BaCaCuO3(11-1) surface [No. 12], Ca termination above 2 O, from the bulk band edges; HSE06; electron affinity χ 1.48 eV
Ca11Al14O32 [No. 5], V(O) defect, multiplicity 4, Wyckoff letter c, fractional position 0.22, 0.3, 0.63; DD-RSH-CAM (remark: further charges may be stable); charge-state transition level (+2/+1) referenced to the VBM 4.18 eV; charge-state transition level (+2/+1) under the CBM 3.20 eV; charge-state transition level (+1/0) referenced to the VBM 4.99 eV; charge-state transition level (+1/0) under the CBM 2.38 eV
thallium bismuth sulfide [No. 166], Pb(Tl) defect, growth conditions most conducive to defect formation; r²SCAN+rVV10 with HSE06 band edges; formation energy (E_F = E_g/2) 0.02 eV
Zn3BeTe4 [No. 215], Zn(Be) defect, growth conditions most conducive to defect formation; r²SCAN+rVV10 with HSE06 band edges; formation energy (E_F = E_g/2) -0.08 eV
zincblende zinc(II) selenide [No. 216], Ru(Zn) defect; r²SCAN with HSE06 band edges; zero-phonon line for electron capture in charge state +1 1.30 eV; Franck-Condon shift d_FC for capture of an electron by a center of charge +1 0.29 eV; average phonon energy for electron capture in charge state +1 21 meV; lower-bound Huang-Rhys factor for capture of an electron by the defect with charge +1 13.9; classical NMP barrier (e⁻ capture, initial charge state +1) 0.87 eV; PL peak position for radiative electron capture by the +1 charge state 1.01 eV
yttrium disilicide [No. 191], In at infinite dilution; r2SCAN (remark: it replaces Si; with a chemical potential of 0.0 eV for the replaced atom); enthalpy of solution from the pure element 0.52 eV
Mn(OH)Cl(100) surface [No. 62], OHCl termination above Mn; r²SCAN+U+rVV10; offset of occupied surface levels above the VB edge 0.20 eV; isotropic part of the surface stress tensor (positive for tension) 0.6 N/m
Be2SeS [I-42d], Se on S's site, in the growth that favours it most; r²SCAN with HSE06 band edges; formation energy at the VBM for charge state 0 0.03 eV